Q: What does DFT-PBEsol give for polar Pca2₁ Hf$_{0.5}$Zr$_{0.5}$O$_2$ containing Ba on 6.25% of cation sites together with compensating O-site vacancies on 3.12% of O sites (Hf$_{15}$Zr$_{15}$Ba$_2$O$_{62}$ SQS supercell, one configuration, matched to the polar phase's (001) plane at -2% biaxial strain, own lowest-energy orientation) (remark: not checked against measurements)?
A: The relative energy with respect to the ferroelectric Pca2_1 film is -21.5 meV per formula unit.

Q: What does DFT-PBEsol give for non-polar orthorhombic (Pbcn) HfO2 with La on 6.25% of the cation sites and Nb on 6.25% of the cation sites (clamped to the polar phase's (001) plane at 0% biaxial strain, in its own lowest orientation, one quasi-random Hf28La2Nb2O64 cell) (remark: not checked against measurements)?
A: The relative energy with respect to the ferroelectric Pca2_1 film is 66.3 meV per formula unit.

Task: estimate the DFT-r2SCAN result for Ti-alloyed polar Pca2₁ HfO$_2$ with Ti on 6.25% of cation sites (Hf$_{30}$Ti$_2$O$_{64}$ SQS supercell, one configuration, matched to the polar phase's (001) plane at 0% biaxial strain, own lowest-energy orientation) (remark: not checked against measurements).
Answer: relative energy with respect to the ferroelectric Pca2_1 film 0.0 meV per formula unit

Task: estimate the DFT-r2SCAN result for m-Hf$_{0.5}$Zr$_{0.5}$O$_2$ (space group P21/c) with uncompensated oxygen vacancies at 1.56% of oxygen sites (Hf$_{16}$Zr$_{16}$O$_{63}$ SQS supercell, one configuration, matched to the polar phase's (111) plane at 0% biaxial strain, own lowest-energy orientation) (remark: not checked against measurements; the monoclinic phase is strongly distorted).
Answer: relative energy with respect to the ferroelectric Pca2_1 film 31.8 meV per formula unit